GaTa2C MAX phase (P63/mmc, hexagonal), Zn_Ga center, 1 of 8 replaced by DFT-r2SCAN → lattice parameter along the a axis 3.104 Å, lattice constant c 13.59 Å, ⟨dNN⟩ (dopant site, 12-fold coordination) 2.959 Å, ΔV_atom/V_atom 0.035 %
ZnK3F6 (I4/m, tetragonal), Cs_K center (8-fold site), 1 of 9 replaced by DFT-r2SCAN → lattice parameter along the a axis 6.102 Å, lattice constant c 8.934 Å, ⟨dNN⟩ (dopant site, 8-fold coordination) 3.009 Å, ΔV_atom/V_atom 2.788 %
Zn2Rh2Mg (P4/mbm, tetragonal) by DFT-r2SCAN → D(E) averaged from about 0.2 eV below to about 0.2 eV above EF 0.316 states/eV per atom
Mo4ZrHf3Si4 (Pm, monoclinic) by DFT-PBEsol → mean atomic volume 16.3 Å³ per atom